Compound	Space group	Method	Result
Zr6CuBi2	#189	DFT (PBEsol)	volume per atom 22 Å3/atom
Cu2ZnB2Se5	#5	DD-r²SCANH with spin-orbit coupling	computed band-gap energy 2.5 eV